First-principles data

Ba1 Pd6 Sb4 [P-6m2], neutral Sb-on-Pd antisite (11-fold site), 33-atom host supercell / r²SCAN / largest shift of a host atom: 0.890 Å
Pd14 Sc1 Zn1 [P4/mmm], neutral B interstitial defect, 32-atom host supercell / r²SCAN / largest shift of a host atom: 0.089 Å